Within transition-state theory on rev-vdW-DF2//r²SCAN+rVV10, the reaction [C4H9S]* + ZrCp(NMe2)3 → NMe2* + [C4H9S]Zr(C5H5)(NMe2)2 (ZrCp(NMe2)3 = (cyclopentadienyl)tris(dimethylamido)zirconium) at a full inhibitor layer of butanethiol (bound by BuSH → C4H9S* + ½ H2; 5.6 per nm²), less one molecule per cell, on bare TiN(100) surface (1.78 nm² cell, gas at 10 Pa) (remark: not checked against measurements; from a constrained structure, not a true saddle; its electronic state is in doubt; the reference layer relaxed to a lower form; with estimated vibrations) is found to have a Arrhenius activation energy of the reaction from the adsorbed state (250 °C) of 4.90 eV and a log10 of the rate constant of the reaction from the adsorbed state in s⁻¹ (250 °C) of -39.2.
Within transition-state theory on r²SCAN+rVV10, the reaction O-H* + HfCl4 → O-HfCl3* + HCl at a full inhibitor layer of benzotriazole (bound by benzotriazole + OH* → C6H4N3* + H2O; 4.2 per nm²), less one molecule per cell, on amorphous HfO₂ film surface with an areal OH density of 6.7/nm² (1.19 nm² cell, gas at 10 Pa) (remark: not checked against measurements; an unconfirmed saddle; one patch of a glass that a learned potential made; with estimated vibrations) is found to have a Arrhenius activation energy of the reaction from the adsorbed state (250 °C) of 1.04 eV, a log10 of the prefactor of the reaction from the adsorbed state in s⁻¹ (250 °C) of 13.1, a log10 of the rate constant of the reaction from the adsorbed state in s⁻¹ (250 °C) of 3.1 and a log10 of the reaction probability per collision (250 °C) of -5.1.
The reaction O-[C10H23Si]* + MoCl5 → O-MoCl4* + [C10H23Si]Cl at a full inhibitor layer of (dimethylamino)dimethyl(octyl)silane (bound by SiMe2(nOct)(NMe2) + H* → SiC10H23* + C2H7N; 2.8 per nm²) on amorphous SiO2 with 4.1 OH per nm² (1.45 nm² cell, gas at 10 Pa) was studied in transition-state theory on rev-vdW-DF2//r²SCAN+rVV10 (remark: not checked against measurements; one patch of a glass that a learned potential made; the slab has a lower form; with estimated vibrations), where its Arrhenius activation energy of the reaction from the adsorbed state (400 °C) equals 2.54 eV, its log10 of the rate constant of the reaction from the adsorbed state in s⁻¹ (400 °C) equals -6.8, its log10 of the reverse rate constant in s⁻¹ (400 °C) equals 5.6 and its log10 of the reaction probability per collision (400 °C) equals -18.5.